Simulation summary

formula & case & method & remark & result \\
\hline
bare RuO$_2$(110) surface & etch step *OH + *OH → *O + H2O(g) (H2O forming from OH and a neighbouring OH; once the site has reacted with 2 HBr), 1.18 nm² surface cell & r2SCAN+rVV10 & not checked against measurements; a better way to the gas may need less; r2SCAN+rVV10's magnetism here may be an artefact & E$_{des}$(product) 2.10 eV \\
clean monoclinic ZrO$_2$(001) surface & etch step *OH + *OH → *O + H2O(g) (H2O forming from OH and a neighbouring OH; once the site has reacted with 2 HBr), 1.07 nm² surface cell & HSE06-D3(BJ)//r2SCAN+rVV10 & not checked against measurements; the product is barely a minimum; the surface is metastable, as it has a lower form & E$_{des}$(product) 1.20 eV \\
bare GaP(110) & etch step *PH2 + *PH → *P + PH3(g) (PH3 forming from PH2 and a neighbouring PH; once the site has reacted with 3 HBr), 1.25 nm² cell & rev-vdW-DF2//r2SCAN+rVV10 & not checked against measurements; a better way to the gas may need less; the product's form varies between like surfaces & E$_{des}$ of the gaseous product 0.83 eV \\
GaN(0001), 3/4 OH- and 1/4 H$_2$O-terminated at the surface Ga atoms & reaction O-H* + Ti(NMe2)4 → O-Ti(NMe2)3* + HNMe2 (first ligand exchange), 1.05 nm² surface cell & RPBE//r2SCAN+rVV10 & not checked against measurements; includes a rearrangement after desorption; other bonds change too; the polar slab has an unscreened field & energy required to desorb the gaseous product -1.66 eV \\
a-Al$_2$O$_3$ with a surface fluorine concentration of 7.2 at./nm² & etch step *AlF2 + *O + HF(g) + H2O(g) → *AlF2-F + *O-H + H2O(g), where F is shared with Al (HF splitting its H-F bond over AlF2 and O, with H2O as the proton's relay), Al site with initial bonds d(Al–F) = 1.65 and 1.72 Å, d(Al–O) = 1.79 and 1.82 Å, A$_{cell}$ = 1.11 nm² & RPBE//r2SCAN+rVV10 & not checked against measurements; a better way to the gas may need less; one patch of a glass that a learned potential made; one site of one small amorphous model; other bonds change too; the surface is metastable, as it has a lower form & E$_{des}$ of the gaseous product 0.16 eV \\
hydroxylated α-quartz SiO$_2$(10$\bar{1}$0) with 7.6 vicinal silanols nm⁻² & etch step (*O)3SiF + HF(g) + NH3(g) → (*O)2SiF2 + *OH + NH3(g) (HF breaking the Si-O back bond, with NH3 as the proton's relay), 1.31 nm² surface cell & HSE06-D3(BJ)//r2SCAN+rVV10 & not checked against measurements; a better way to the gas may need less; the reference surface relaxed to a lower form & E$_{des}$ of the gaseous product 0.36 eV \\
hydroxylated (010) surface of β-Ga$_2$O$_3$ with terminal and bridging OH densities of 5.8 and 5.8 nm⁻², respectively & reaction O-Sn(NMe2)3* + H2O → O-Sn(NMe2)2(OH)* + HNMe2 (co-reactant's ligand exchange; following O-H* + Sn(NMe2)4 → O-Sn(NMe2)3* + HNMe2; the grafted Sn is bonded to one O and one OH of the surface), 1.37 nm² surface cell & r2SCAN+rVV10 & not checked against measurements; includes a rearrangement after desorption; the reference surface relaxed to a lower form & energy required to desorb the gaseous product -0.10 eV \\